Simulation summary

reactant complex of the gas-phase protolysis Cu(hfac)(vtms) + N2H4 → Cu(NH2NH)(vtms) + Hhfac, singlet; Hhfac: hexafluoroacetylacetone (enol), hfac: hexafluoroacetylacetonate, vtms: vinyltrimethylsilane, SiC5H12
functional: ωB97X-D3(BJ)
Cu-O distance (bond that the reaction breaks): 2.02 Å
Cu-O Mayer bond order (bond that the reaction breaks): 0.53
H-N distance (bond that the reaction breaks): 1.02 Å
H-N Mayer bond order (bond that the reaction breaks): 0.99
Cu-N distance (bond that the reaction forms): 2.10 Å
Cu-N Mayer bond order (bond that the reaction forms): 0.42